PdPtMg3 (space group Cmcm, no. 63), (0 0 1) facet, 9.1 Å film by GGA-PBEsol → specific surface energy 1.17 J m⁻²